HfZrO₄ (HZO) (space group Pc, no. 7), Y–vacancy complex (Y_Zr–V_O), polar orthorhombic phase, Hf and Zr in alternate (001) planes, charge +2, spin 1/2, on the O site with 1 Hf and 2 Zr at a mean 2.11 Å, about C1 symmetry, nucleus: O with 2 Hf at 2.11 to 2.14 Å, 1 O at 2.30 Å and 1 Y at 2.35 Å, with the most spin
functional: hybrid DFT (HSE06)
p-orbital spin population in the atom's PAW sphere: 0.479 electrons

wurtzite GaN (space group P63mc), Mn on Ga's site next to O on N's site, charge +1, spin 2, about Cs symmetry, nucleus: O with 3 Ga at 1.99 to 2.00 Å and 1 Mn at 2.15 Å, part of the defect, 2.15 Å from the atom with the most spin
functional: hybrid DFT (HSE06)
p-orbital spin population in the atom's PAW sphere: 0.041 electrons

α-Al2O3 (space group R-3c), C on O's site next to Ca on Al's site, charge 0, spin 1/2, about C1 symmetry, nucleus: O with 4 Al at 1.85 to 1.96 Å, 2.58 Å from the atom with the most spin
functional: hybrid DFT (HSE06)
remark: this charge is never the stable one
p-orbital spin population in the atom's PAW sphere: 0.033 electrons

wurtzite aluminum nitride, Ti–H complex (Ti_Al–Hᵢ), charge +1, spin 1/2, about Cs symmetry, nucleus: N with 1 H at 1.03 Å, 3 Al at 1.96 to 1.98 Å and 1 Ti at 2.14 Å, 2.14 Å from the atom with the most spin
functional: hybrid DFT (HSE06)
remark: this charge is never the stable one
p-orbital spin population in the atom's PAW sphere: 0.008 electrons